Simulation summary

## SrCaHfBiO6 (space group Cm)
r2SCAN results
mean bond length at the Ca site for 5-fold coordination: 2.418 angstrom
mean bond length at the Sr site for 5-fold coordination: 2.565 angstrom